Task: estimate the r²SCAN result for Ti6Sc2AsP3 (space group Amm2).
Answer: density of states within about 0.4 eV of the Fermi level 0.747 states/eV per atom and energy of mixing from ScTi3As2 and ScTi3P2 in the I4mm structure 2.105 meV/atom

Q: What does GAM give for In2Cu3Pd3 (space group Pmmm)?
A: The density of states within about 0.4 eV of the Fermi level is 0.321 states/eV per atom.

Task: estimate the DFT-LDA result for Hf3Ge2 (space group P4/mbm).
Answer: density of states within about 0.4 eV of the Fermi level 0.677 states/eV per atom

Q: What does r²SCAN give for the point defect Ta(Sr) in Cu2SrO3 (space group Cmmm) (1/6 substitution)?
A: The density of states within about 0.4 eV of the Fermi level is 0.327 states/eV per atom.

Q: What does r2SCAN+rVV10 give for BiY2Te (space group R-3m)?
A: The density of states within about 0.4 eV of the Fermi level is 0.414 states/eV per atom.

Task: estimate the r²SCAN result for In6Pd5 (space group C2/m).
Answer: density of states within about 0.4 eV of the Fermi level 0.325 states/eV per atom

Q: What does r²SCAN give for the point defect V(Ta)× (site 1 of 3) in Mo4Ta3Ti (space group P4/mmm) (simulation box of 32 atoms)?
A: The density of states within about 0.4 eV of the Fermi level is 0.904 states/eV per atom.

Task: estimate the r²SCAN result for Al8Rh7Co (space group I4/mmm) (small pair separation).
Answer: density of states within about 0.4 eV of the Fermi level 0.322 states/eV per atom and interaction energy of the pair (negative for attraction) -0.043 eV